DFT results

With r²SCAN ΔSCF on r²SCAN+rVV10 geometries, we obtain for an F atom (bonded to Si, and to Hf of the surface) of intact adsorbed SiF2 on monoclinic HfO<sub>2</sub>(-111) hydroxylated to 2.3 bridged and 2.3 terminal OH groups/nm² (coverage 0.76 × 10¹⁴ cm⁻²) (remark: not checked against measurements) an E<sub>B</sub>(F 1s) − E<sub>B</sub>(F 1s, F bonded to Si in SiF<sub>2</sub> gas) of -1.93 eV, a ΔBE_initial(F 1s) vs. F bonded to Si in SiF<sub>2</sub>(g) of -0.16 eV and a final-state term of ΔBE(F 1s) vs. gas-phase SiF<sub>2</sub> (reference F bonded to Si) of -1.77 eV.